compound	system	theory	remark	result
Ge-doped SnO2 (P42/mnm, 2.08% of Sn sites substituted, 5.7×10²⁰ cm⁻³)	neutral dopants in a periodic supercell, undoped r2SCAN lattice parameters, without SOC	r2SCAN	not checked against measurements	dopant-induced VB edge shift (host-core reference) 0.029 eV; band-unfolding weight of the VBM state 98 %; Ge-projected weight of the valence-band edge 0.0 %; shift of the conduction band minimum on doping, referenced to the host atomic cores -0.041 eV; spectral weight PKm(k) of the conduction band edge state 100 %; fraction of the conduction band edge state on germanium 1.5 %
Si (Fd-3m) with Bi on 0.781% of the Si sites (3.9×10²⁰ cm⁻³)	periodic array of neutral dopants, at the undoped r2SCAN lattice, no spin-orbit coupling	TASK on r²SCAN geometries	not checked against measurements	dopant-induced VB edge shift (host-core reference) -0.014 eV; band-unfolding weight of the VBM state 99 %; Bi-projected weight of the valence-band edge 1.6 %; shift of the conduction band minimum on doping, referenced to the host atomic cores -0.061 eV; spectral weight PKm(k) of the conduction band edge state 90 %; fraction of the conduction band edge state on bismuth 4.3 %